Simulation summary

compound	functional	d_min(C–Ir), adsorbate C to surface Ir [Å]	longest C–C bond in the adsorbed species [Å]	r(C–H) within the adsorbate [Å]
CH3CH2CH2CH2 adsorbed on the Al/Ir-terminated IrAl(110) surface	rev-vdW-DF2	2.20	1.53	1.15